First-principles data

At the HISS level, GaPd5Zr [P4/mmm, #123] (-1% uniaxial deformation along [001]) shows an electronic density of states near the Fermi level (within about 0.2 eV) of 0.140 states/eV per atom, a strain energy of 0.727 meV atom⁻¹ and a σ_uniaxial (tensile > 0) of -1.601 GPa.